DFT results

Ti5Pd (P4/mmm), under uniaxial strain of +1.6% in the [001] direction, other dimensions fixed by vdW-DF3-opt2 => calculated energy band gap 0.00 eV
Mg2AsBiO6 (R3) by GGA-PBEsol => calculated energy band gap 2.48 eV
HfO2 (Pbcn), -1.5% strain applied along the [001] axis by HSE06 => lattice constant a 4.915 Å, unit-cell parameter b 5.714 Å, lattice parameter c 5.128 Å, ρ 9.708 g/cm³, average distance from each atom to its closest neighbor 2.027 Å, minimum first-shell coordination distance d_min of Hf 2.027 Å [measured: unstrained HfO2 (phase not stated): density 10.108 g/cm³ (X-ray diffraction)]
MnPdS2 (R-3m) by PBEsol+SOC => magnetic moment per atom 0.48 Bohr magnetons per atom
BaFeS2O8 (P-3m1) by MS-PBEl => calculated energy band gap 0.96 eV
Sr2SnP2 (Immm) by PET-OMAD-S (machine-learned potential) => modulus of rigidity (Hill average) 32.90 GPa, isotropic Young's modulus in the Voigt–Reuss–Hill (VRH) scheme 81.80 GPa, Poisson's ratio (Voigt–Reuss–Hill average) 0.243, polycrystalline longitudinal sound velocity 4.480 km s⁻¹, speed of sound (shear waves, polycrystal) 2.610 km s⁻¹, Debye temperature derived from elastic moduli 296.9 K
Mn3Si4 (I4/mmm), in the ferromagnetic phase by WC (remark: doubtful: it includes the strain energy of another functional's geometry) => enthalpy of formation -0.45 eV per atom
HfSn3S6Se2 (P3m1) by r2SCAN+rVV10 => median optical transition energy E_med 5.356 eV
Sr2CaPBi (P4/mmm), pressure: 1.5 GPa by HSE06 => lattice constant a 5.675 Å, lattice parameter c 5.359 Å, ρ 4.380 g/cm³, average distance from each atom to its closest neighbor 2.987 Å, minimum first-shell coordination distance d_min of Ca 2.679 Å, maximum distance from Ca to its first-shell neighbors 2.679 Å
KReF6 (Fm-3m), +1% strain applied along the [110] axis by PET-OMat-S (machine-learned potential) => ΔE vs. the undeformed cell 0.062 meV per atom, axial stress under uniaxial loading (tensile positive) 0.064 GPa
Mg2TiO4 (P-3m1) by HSE06 => calculated energy band gap 6.04 eV
BaPt2Ge (P63/mmc) by HSE06 => density of states within about 0.2 eV of the Fermi energy 0.409 states/eV per atom
Pd6Si (P4/mmm) by GGA-PBEsol => density of states within about 0.2 eV of the Fermi energy 0.609 states/eV per atom, modulus of rigidity (Hill average) 62.22 GPa, isotropic Young's modulus in the Voigt–Reuss–Hill (VRH) scheme 168.5 GPa, c11 250.4 GPa, c12 174.3 GPa, c13 154.6 GPa
YbNi2Ge2 (I4/mmm), -1.5% uniaxial strain along [001] by r²SCAN => lattice constant a 4.036 Å, lattice parameter c 9.684 Å, ρ 9.174 g/cm³, average distance from each atom to its closest neighbor 2.485 Å, minimum first-shell coordination distance d_min of Ni 2.326 Å, maximum distance from Ni to its first-shell neighbors 2.326 Å [measured: unstrained YbNi2Ge2 (CeAl2Ga2 type, I4/mmm): a = 4.001, c = 9.733 Å]
Pd2GaS3 (Cm) by GGA-PBEsol => density of states within about 0.4 eV of the Fermi energy 0.345 states/eV per atom
W3NbSe8 (P-6m2) by GFN1-xTB (tight binding) => volume 18.6 A^3/atom
Ru3RhNiAl5 (P4mm) by r²SCAN => ρ 7.674 g/cm³, average distance from each atom to its closest neighbor 2.553 Å, lattice constant a 2.978 Å, lattice parameter c 14.63 Å, average distance from the Rh site to its 8 nearest neighbors 2.600 Å
CoPSe (P213) by GGA-PBEsol => bulk modulus K 160 GPa
C6H10O3 (P32), pressure: 2 GPa by HSE06+D3(BJ) => calculated energy band gap 6.27 eV
TiPt2Al (P4/mmm), (001) plane strained biaxially by -2% by PET-MAD-S 1.6 (machine-learned potential) => ΔE vs. the undeformed cell 11.04 meV per atom, mean in-plane normal stress in the tension-positive convention -6.192 GPa
Mg2CdZnO4 (P3m1) by GGA-PBEsol (remark: without LO-TO splitting) => top zone-centre optical mode 610 1/cm
Sn5SSe3Te (I4mm) by SOGGA11 => volume 26.2 A^3/atom
RbOsOBr4 (C2/m) by r2SCAN+D3(BJ) => ρ 5.513 g/cm³, average distance from each atom to its closest neighbor 2.449 Å, lattice constant a 13.01 Å, unit-cell parameter b 3.711 Å, lattice parameter c 8.069 Å, conventional unit cell angle β 109.0 °
Mg2LaTaO6 (R-3), under uniaxial strain of +3% in the [11-20] direction, other dimensions fixed by AM05 (remark: doubtful) => electron band mass 1.00 m_e
GaAl5P5As (P3m1), -1.2% biaxial strain in the (0001) plane by HSE06 => electron band mass 0.32 m_e
stannite Cu2ZnSiTe4 by SCAN+rVV10 => calculated lowest direct band-gap energy E_dir 0.520 eV [measured: band gap 1.47 eV (tetragonal)]
PbHfSiO5 (C2/c) by HSE06 (remark: doubtful) => electron band mass 1.32 m_e
AgAsF4 (Pmn21) by GGA-PBEsol => electron band mass 0.78 m_e
Sr2GeO4 (P21/c) by HSE06 => volume 15.0 A^3/atom
HfTiMo2O10 (P-1) by GGA-PBEsol => enthalpy of formation -2.49 eV per atom
Ti2AsPSe8 (C2/m), (001) plane strained biaxially by -2.4% by mBEEF => density of states within about 0.4 eV of the Fermi energy 0.318 states/eV per atom
Nb8V (I4/mmm) by GFN1-xTB (tight binding) => lowest zone-centre optic mode frequency (negative when imaginary) 70.16 1/cm